[SCAN] ordered Sc0.5Ga0.5N (space group #156), +3% biaxial strain in the (11-20) plane (remark: doubtful): hole mass (harmonic mean over directions) = 0.940 m_e
[DFT-PBE] LaNb2O8Sc (space group #5) (remark: doubtful): hole mass (harmonic mean over directions) = 1.786 m_e
[DFT-PBEsol] LaYNb2O8 (space group P2), +1.5% biaxial strain in the (100) plane, other dimensions held: hole mass (harmonic mean over directions) = 1.907 m_e, energy relative to the unstrained cell = 5.258 meV/atom, mean in-plane stress, positive in tension = 4.695 GPa
[DFT-PBEsol] CsHgSe3Y (space group #63), +2% biaxial strain in the (001) plane: hole mass (harmonic mean over directions) = 0.404 m_e, energy relative to the unstrained cell = 3.997 meV/atom, mean in-plane stress, positive in tension = 1.041 GPa
[DFT-PBE] ordered Sc0.6In0.2Al0.2N (space group #8), +3.6% biaxial strain in the (100) plane, other dimensions held: hole mass (harmonic mean over directions) = 0.540 m_e, energy relative to the unstrained cell = 38.76 meV/atom, mean in-plane stress, positive in tension = 14.27 GPa
[DFT-PBE] ordered Mg0.5Cd0.5S (space group #166), -1.5% biaxial strain in the (0001) plane: hole mass (harmonic mean over directions) = 0.724 m_e, energy relative to the unstrained cell = 4.237 meV/atom, mean in-plane stress, positive in tension = -2.220 GPa
[DFT-PBE] thallium hexafluoroarsenate (space group #148): hole mass (harmonic mean over directions) = 3.035 m_e
[rSCAN] ordered LiTa0.5Nb0.5O3 (space group #5), +3% uniaxial strain along [001] (remark: doubtful): hole mass (harmonic mean over directions) = 1.635 m_e
[DFT-PBE] lanthanum scandate (space group #156): hole mass (harmonic mean over directions) = 2.014 m_e
[r2SCAN+D3(BJ)] B3P2As (space group I-4m2), +1% uniaxial strain along [100]: hole mass (harmonic mean over directions) = 0.254 m_e, energy relative to the unstrained cell = 1.267 meV/atom, uniaxial stress, positive in tension = 3.697 GPa
[DFT-PBE] ordered Sr3Si0.5Ge0.5O (space group #51) (remark: doubtful: the gap is so narrow that the bands may be inverted): hole mass (harmonic mean over directions) = 0.096 m_e
[WC] chalcopyrite As2MgSn: hole mass (harmonic mean over directions) = 0.102 m_e, shear modulus (Hill average) = 20.76 GPa, Young's modulus (Hill average) = 54.80 GPa, elastic constant C11 = 68.68 GPa, elastic constant C12 = 40.61 GPa